DFT-r2SCAN run on TiSiO4 [Pnma] finished: crystal density = 1.71 g cm⁻³, E_coh per atom = 6.53 eV per atom
DFT-r2SCAN run on As1 C1 Zr4 [No. 36] finished: crystal density = 6.64 g cm⁻³, formation energy with respect to competing phases = 113 meV atom⁻¹, E_coh per atom = 6.35 eV per atom, electronic DOS g(EF) = 0.61 per eV per atom